Computed values

| formula | functional | remark | activation barrier relative to the adsorbed reactant [eV] |
|---|---|---|---|
| dissociation of adsorbed CH$_2$CH into adsorbed CH$_2$C and H on Ru(0001) | rev-vdW-DF2 | this method missed its lab check | 0.10 |